TiMoNi₄Ag₂ (space group No. 115) / r²SCAN+rVV10 / density of states within about 0.2 eV of the Fermi energy: 0.697 states/eV per atom / spin polarization near E_F: 78.89 % / maximum local spin moment: 1.988 μ_B
Co₃Mn₂Ru₂Ni (space group No. 115) / DFT-PBEsol / density of states within about 0.2 eV of the Fermi energy: 1.201 states/eV per atom / spin polarization near E_F: 37.02 % / maximum local spin moment: 2.100 μ_B / E_MCA (positive: easy axis, negative: easy plane): 0.109 meV atom⁻¹ / MAE density (easy axis if positive): 1.564 MJ/m³ / m_L (most magnetic element): 0.025 μ_B